We ran ωB97X on SbN9 (space group R-3) (pressure: 4 GPa) and found that its calculated smallest direct gap is 7.554 eV. When NbNi4Ga (space group C2/m) is calculated with PBEsol, the softest optical mode frequency at q = 0 (negative if unstable) is 117.9 cm⁻¹.